| formula | case | theory | remark | result |
|---|---|---|---|---|
| elementary step *SiH2Cl → *SiHCl + *H over Sc/Si-terminated ScSi(010) (lattice parameters ordered c < a < b) | - | harmonic transition-state theory on r2SCAN+rVV10//rev-vdW-DF2 | the same calculation in rev-vdW-DF2 missed its lab check on barriers; no saddle, as the path falls straight to the products | log10 of the rate constant of the forward reaction in s⁻¹ at 200 °C 11.7; log10 of the rate constant of the forward reaction in s⁻¹ at 300 °C 11.7; log10 of the rate constant of the forward reaction in s⁻¹ at 400 °C 11.7; lg(k_rev/s⁻¹) at 300 °C, site-normalised, unit coverages 12.0 |
| the gas-phase dissociative electron attachment e⁻ + TiCl4(PMe3) → TiCl3(PMe3)⁻ + Cl | - | B2GP-PLYP-D3(BJ)//ωB97X-D3(BJ) | not checked against measurements | minimum energy thermochemically required for the reaction at 0 K 2.02 eV |
| SiF3N(CH3)2(ads) → N(CH3)2(ads) + SiF3(ads) on C54-phase TiSi2(111) with Si termination | - | optB88-vdW//rev-vdW-DF2 | the same calculation in rev-vdW-DF2 missed its lab check; the barrier may be too low, as DFT didn't follow the whole path; DFT didn't follow the whole path | intrinsic activation energy of the surface step, from the adsorbed reactant 0.65 eV; transition-state energy referenced to the vapour-phase reactant 0.03 eV |
| vacuum-separated HfO2 (-111) slab containing 5 cation layers and constructed from the monoclinic structure (space group P21/c) | 4 HF adsorbed on each surface per 44 Å² cell | one-shot HSE06 on r2SCAN+rVV10 orbitals and geometries | not checked against measurements; sensitive to the arrangement of H | ionisation potential shift relative to the clean slab (measured from the bulk valence band maximum, averaged over the two faces) -0.63 eV |
| the gas-phase dissociative electron attachment e⁻ + OsH3 → OsH2⁻ + H | - | PBE0-D3(BJ)//ωB97X-D3(BJ) | not checked against measurements | minimum energy thermochemically required for the reaction at 0 K 1.67 eV |
| face-centered cubic platinum | substitutional Sc | GGA-PBEsol | this method missed its lab check | hydrostatic strain-induced shift in formation energy at ΔV/V = -1.5% 48 meV; hydrostatic strain-induced shift in formation energy at ΔV/V = +1.5% -50 meV; strain-induced change in formation energy, (111) biaxial strain of -2% 93 meV; strain-induced change in formation energy, (111) biaxial strain of +2% -6 meV; ΔE_f at -1% strain under uniaxial stress along [100] 6 meV; ΔE_f at +1% strain under uniaxial stress along [100] -5 meV |
| freestanding Ga2O3 membrane with (100) faces and 6 cation layers, taken from the β polymorph (C2/m) | indexed on a 12.2 × 3.0 × 5.8 Å cell, 2×1 cell, with 1 × (3 O replaced by 2 N) on each face per 35 Å² cell | r2SCAN+rVV10 | not checked against measurements | E_surf (mean of both faces, relative to the crystal and free NH3 and H2O at 0 K) 3.04 J/m^2; energy relative to the bulk β (C2/m) phase and free NH3 and H2O at 0 K 558.5 meV per cation; substitution energy relative to the bare film per 3 O replaced with 2 N, with NH3 as reactant and H2O as product (negative if favourable) 4.741 eV; unsigned vacuum potential jump ΔV_vac between opposite faces 0.00 eV; ionisation potential shift relative to the clean slab (measured from the bulk valence band maximum, averaged over the two faces) 0.75 eV |
| Y-substituted Al0.75Sc0.25N in the zinc blende structure, with an Y cation site fraction of 8.33% | no applied stress, one SQS realization with cell contents Al32Sc12Y4N48 | GGA-PBEsol | not checked against measurements | ΔE relative to wurtzite 112.4 meV per formula unit |
| intermediate in the aqueous cleavage of the Zn-O bond of Zn(OH)(H2O)2-OZn(OH)(H2O)2 (a cluster model of an oxide of In, Ga, Zn or Sn, such as IGZO or ITO) by F⁻ | 3 further explicit waters, etchant at 1 mol/L, a path on which the metal first binds the new group; at this point: with the bond whole and a new group other than water on the metal | B3LYP-D4/C-PCM | - | zinc–oxygen separation along the bond to the leaving group 2.002 Å; new Zn–F bond length 1.929 Å; new bond–leaving group bond angle 113 degrees |
| gaseous TiBr3 | - | PBE0-D3(BJ) | - | central-atom-to-ligand Ti-Br distance 2.337 Å; IAO atomic charge at the Ti centre 1.10 e; q_Bader(Ti), central atom 1.71 e |
| TaN(100) (cubic, clean, distorted) | surface N atom (bonded to 4 Ta, and to Si of the adsorbate; 0.3 Å above the adsorbate-free surface's top heavy atom) beside reacted SiHMe3 (split into C3H9Si (on N) and H (on Ta)), coverage 0.65 × 10¹⁴ cm⁻² | PBEsol ΔSCF on r2SCAN+rVV10 geometries | its lab check passed, but had no case like this; the thin slab distorts; the surface is metastable, as it has a lower form; the slab is probably too thin, so it may be 0.4 eV off; other products may be lower | N 1s core-level binding energy relative to E_F (calibrated against one experimental peak) 398.29 eV; E_B(N 1s) − E_B(substrate N 1s) -0.35 eV |
| low quartz (silicon dioxide) | H–Zr complex (H_i–Zr_Si), charge -1, C1 symmetry, local vibrational mode: the highest of 4, mainly a stretch of Zr-H | r²SCAN | - | proportion of the vibrational mode's kinetic energy localised on the hydrogen of the defect 0.96; tilt of the defect H atom's oscillation direction away from the c-axis 67 degrees |